Computed values

* non-crystalline Ta$_{2}$O$_{5}$ with 4.7 surface OH groups per square nanometer, tricarbonyl(trimethylenemethane)ruthenium adsorbed on a full inhibitor layer of trimethoxy(propyl)silane (bound by Si(nPr)(OMe)3 + H* → SiC5H13O2* + CH4O; 1.6 per nm²), less one molecule per cell,, supercell area of 1.27 nm²: r2SCAN+rVV10 (remark: one patch of a glass that a learned potential made; the slab has a lower form) nearest-neighbor distance from the molecule's C to surface H 2.29 Å, Δz of the precursor's Ru from the undisturbed layer's top heavy atom, positive above it 2.0 Å, net Bader charge of the adsorbed molecule 0.03 e
* amorphous Si$_{3}$N$_{4}$ surface with 4.3 NH$_{2}$ nm⁻² and 4.3 NH nm⁻², tricarbonyl(cycloheptatriene)molybdenum adsorbed, supercell area of 1.16 nm²: r2SCAN+rVV10 (remark: one patch of a glass that a learned potential made; the slab has a lower form) nearest-neighbor distance from the molecule's C to surface H 2.47 Å, net Bader charge of the adsorbed molecule -0.03 e
* Si(100)-(2×1):H with one H per dimer atom, tricarbonyl(trimethylenemethane)ruthenium adsorbed, supercell area of 1.18 nm²: r2SCAN+rVV10 nearest-neighbor distance from the molecule's C to surface H 2.86 Å
* non-crystalline SiO$_{2}$ with 4.1 surface OH groups per square nanometer, bis(cyclopentadienyl)dimethylhafnium adsorbed, supercell area of 1.45 nm²: r2SCAN+rVV10 (remark: one patch of a glass that a learned potential made; the slab has a lower form) nearest-neighbor distance from the molecule's C to surface H 2.10 Å, net Bader charge of the adsorbed molecule 0.06 e